DFT results

- amorphous SiO2 with 4.1 OH per nm², etch step (*O)3SiF + HF(g) + NH3(g) → (*O)2SiF2 + *OH + NH3(g) (HF breaking the Si-O back bond, with NH3 as the proton's relay), at a site where one Si atom starts bonded to F at 1.59, O at 1.60, O at 1.63, O at 1.63 Å, 1.45 nm² cell: transition-state theory on ωB97M-V//r²SCAN+rVV10 (remark: r2SCAN+rVV10 missed its lab check on barriers; one patch of a glass that a learned potential made; one site of one small amorphous model; the reference surface relaxed to a lower form; the surface is metastable, as it has a lower form) log10 k (k in s⁻¹) at 25 °C, starting from the adsorbed state 5.6, log10 k (k in s⁻¹) at 250 °C, starting from the adsorbed state 8.9, log10 k (k in s⁻¹) at 600 °C, starting from the adsorbed state 10.7